Calculated properties

When gaseous SnH(NH2)3 (name: triamidohydridotin) is calculated with ωB97X-D3(BJ), the Hirshfeld charge q(Sn) is 0.61 e, the Hirshfeld charge on the terminal H atom bonded to the central Sn is -0.09 e and the charge on each amido ligand (Hirshfeld) is -0.18 e.

When gaseous SnClBr3⁺ (doublet, cation of: tribromochlorotin) is calculated with ωB97X-D3(BJ), the Hirshfeld charge q(Sn) is 0.59 e, the Hirshfeld charge q(Cl) is -0.02 e, the minimum Hirshfeld charge on a single Br atom is 0.07 e, the Hirshfeld charge of the most positive bromine atom is 0.18 e, the Hirshfeld spin density on Sn is 0.01 and the Hirshfeld spin density on Cl is 0.00.

We ran ωB97X-D3(BJ) on gaseous SnF(OH)3 (name: fluorotrihydroxotin) and found that its Hirshfeld charge q(Sn) is 0.85 e, its Hirshfeld charge q(F) is -0.30 e and its net Hirshfeld charge per coordinated OH group is -0.18 e.

We ran ωB97X-D3(BJ) on gaseous Sn(vinyl)⁺ (singlet, cation of: vinyltin) and found that its Hirshfeld charge q(Sn) is 0.93 e and its Hirshfeld partial charge on the CH=CH2 group is 0.07 e.